- hcp Sn (space group P63/mmc), (11-20) surface, 8.4 Å film: PBEsol (remark: doubtful) mean density of states in a window of roughly ±0.2 eV centred on EF 0.458 states/eV per atom